First-principles data

V_N defect in the interface region of Al₂O₃ on GaN(0001), 6.1 Å into the GaN from interface 2, the N face, (000-1), of GaN against Al2O3, total charge +2, reaction: H in the N vacancy → the vacancy + H on a nearby anion; HISS + transition-state theory with a kT/h prefactor (remark: one path at one site in one model; the products have a lower arrangement; not checked against measurements); decadic logarithm of the ZPVE-corrected rate constant of the reverse reaction in s⁻¹ at 125 °C 1.2; decadic logarithm of the ZPVE-corrected rate constant of the reverse reaction in s⁻¹ at 400 °C 6.2
sphalerite-type ZnS(110) with one H₂S for each top-layer Zn, one third of them dissociated into SH and H, surface S atom (bonded to 2 H; donating an H bond to S; 1.6 Å above the adsorbate-free surface's top heavy atom) beside reacted aniline (bonded to the surface, from which H2S came loose), θ = 0.82 nm⁻²; r²SCAN ΔSCF on r²SCAN+rVV10 geometries (remark: its lab check passed, but had no case like this; the surface is metastable, as it has a lower form; other products may be lower); BE(S 2p3/2) relative to E_vac of the surface prior to adsorption (single-line experimental calibration) 168.24 eV; S 2p3/2 chemical shift referenced to the substrate's own S 2p3/2 line 1.87 eV; initial-state contribution to the S 2p3/2 core-level shift relative to the substrate peak 0.20 eV; ΔBE_final(S 2p3/2) vs. substrate peak 1.67 eV
gaseous AlH(OtBu), name: (tert-butoxo)hydridoaluminium; binary-encounter-Bethe (BEB) theory on G0W0 levels//ωB97X-D3(BJ) (remark: not checked against measurements); total ionization cross section at an incident electron energy of 8 eV 0.0361 Å²; total ionization cross section at an incident electron energy of 10 eV 0.387 Å²; total ionization cross section at an incident electron energy of 12 eV 0.936 Å²; total ionization cross section at an incident electron energy of 15 eV 2.70 Å²; total ionization cross section at an incident electron energy of 20 eV 6.61 Å²; total ionization cross section at an incident electron energy of 30 eV 12.0 Å²
Ge(111), with one H on each top Ge atom, etch step (*Ge)SiH2(OH) + H2O(g) → *GeH + SiH2(OH)2(g) (H2O breaking the last Si-Ge back bond), 1.25 nm² cell; HSE06-D3(BJ)//r²SCAN+rVV10 with a ωB97M-V cluster correction (remark: not checked against measurements); reactant adsorption energy (negative if bound) -0.35 eV; net energy change from isolated reactants to isolated products -0.64 eV; energy change on forming the adsorbed products from the separated reactants -0.92 eV; desorption energy E_des of the volatile product 0.28 eV
NiCl₂* on Al/Ni-terminated NiAl(110) precovered with 7.5 CH₃/nm², slab cell with a surface area of 0.94 nm²; r²SCAN+rVV10//rev-vdW-DF2 (remark: the same calculation in rev-vdW-DF2 missed its lab check on clean surfaces; the layer rearranges into a higher form than its reference, and a lower one may exist; the layer has a lower arrangement that the search missed); binding energy to the surface (negative if bound) -2.06 eV; shift in adsorption energy vs. the clean surface (positive if weaker) 0.70 eV
amorphous In-Ga-Zn oxide (In:Ga:Zn = 5:1:3), 24 Zn atoms, defect-free, quenched sample 6; DFT-r2SCAN (remark: not checked against measurements; a learned potential made the glass); mean initial-state 1s binding energy of the 16 Zn atoms bound to 4 O minus that of all Zn atoms 0.04 eV; mean initial-state 1s binding energy of the 8 Zn atoms bound to 5 O minus that of all Zn atoms -0.07 eV
hexagonal GaN, (Va_Ga + In_Ga) complex, spin magnetic moments of 1 and 0 μB in charge states -2 and -3, respectively; DD-r²SCAN (remark: such values missed their lab check); structural relaxation energy of the q = -2 state from the atomic positions of the q = -3 state 0.57 eV; Huang–Rhys factor in charge state -2, starting from the geometry of charge state -3 14; effective phonon frequency ħΩ for charge state -2 in the -2/-3 configuration coordinate diagram 35 meV; structural relaxation energy of the q = -3 state from the atomic positions of the q = -2 state 0.64 eV; Huang–Rhys factor in charge state -3, starting from the geometry of charge state -2 15; effective phonon frequency ħΩ for charge state -3 in the -2/-3 configuration coordinate diagram 38 meV
WO₃ in non-crystalline form, reaction W-O + NH3 → W-NH2 + H-O of one molecule with one W-O bond, local geometry of one site selected for a low transition state: W–O 1.94 Å, W–O–W 105°, 5 O nearest neighbours at the attacked W, 2 W at the leaving O; r²SCAN on r²SCAN+rVV10 geometries (remark: the same calculation in r2SCAN+rVV10 missed its lab check on reaction energies; a learned potential made the glass; other bonds change too; its cells are open ones, with large voids; the search is unsure in glasses with a metal; counted from a lower form of the glass); ΔE_rxn (vs. free molecule + empty glass, negative = favourable) -0.54 eV
4H-SiC, Znᵢ defect, 4H, neutral charge state; DFT-r2SCAN; d(Zn–C) for the 3rd–4th nearest C atoms 2.11 Å; Zn–C bond-stretching force constant k (3rd–4th closest C atoms) 4.0 eV/Å²; distance between Zn and its 2nd closest neighboring Si atom 2.26 Å; bond-stretching force constant between zinc and its 2nd closest silicon atom 9.7 eV/Å²
single Ta adatom on 1.5% biaxially tensile-strained Ni(111); transition-state theory on RPBE (remark: not checked against measurements; only a scale, as the barrier is under 3 kT); k_hop per path along the easiest direction (T = 250 °C) 1.6e+11 s⁻¹; k_hop per path along the easiest direction (T = 400 °C) 3e+11 s⁻¹
wurtzite CdS, Ir_Cd defect; r²SCAN+rVV10 with HSE06 band edges (remark: spin-orbit coupling matters here, and is left out; less sure for a partly filled d or f shell); (2+/+) defect level above the top of the valence band 0.51 eV; (2+/+) defect level below the bottom of the conduction band 1.72 eV; (+/0) defect level above the top of the valence band 1.07 eV; (+/0) defect level below the bottom of the conduction band 1.15 eV
V_O–2H complex near the interface of m-HfO₂(001) on a-SiO₂, located in the monoclinic-phase HfO₂, 0.2 Å off interface #1; DFT-HSE06 (remark: one site in one model; the defect moves or rebonds away from this site; the passivant doesn't stay bonded at the defect; not checked against measurements); binding energy (positive if bound) relative to 2 free H atoms (Fermi level at the VBM of monoclinic HfO2) 10.03 eV; binding energy (positive if bound) relative to 2 free H atoms (Fermi level at mid-gap of monoclinic HfO2) 4.34 eV
clean GaP (110), reaction Be (adatom) + Ga (top layer) → Be (top layer) + Ga (adatom) (an adatom's exchange into the top layer), in-plane supercell area 1.25 nm²; ωB97M-V//r²SCAN+rVV10 (remark: not checked against measurements); energy change of the reaction -1.31 eV
CuAu-type InGaAs₂, (Te_As + C_As) complex, In and Ga in alternate (001) planes (the real alloy is mostly random), charge 0, atom: C with 2 Ga at 2.00 to 2.03 Å and 2 In at 2.26 Å, part of the defect; PBEsol ΔSCF on r²SCAN geometries (remark: such values missed their lab check; one k-point can split like atoms by about 0.3 eV); C 1s core-level shift with respect to C_As in the -1 charge state 0.22 eV
bare silicon (001) surface with a 2×1 reconstruction, band of the Ge-B stretch of BH2 bonded to two Ge (the lower in wavenumber of 2 such; one mode per cell) at the reacting site after the step BH3(g) → BH2* + H* (at the two atoms of one dimer (bare Ge and bare Ge)), 2.4 nm² per periodic cell; r²SCAN+rVV10 (remark: the product may have lower forms); mean length of the bonds involved in the stretch 2.217 Å; longitudinal interatomic force constant (Cartesian IFC) of the bond 3.0 eV/Å²
anatase TiO₂, Cu_Ti defect, spin magnetic moments of 2 and 1 μB in charge states -1 and -2, respectively; DFT-HSE06 (remark: the carrier changes its orbital on the way; such barriers missed their lab check, and real ones can be far lower); electron capture barrier from Marcus theory (initial charge state -1) 0.25 eV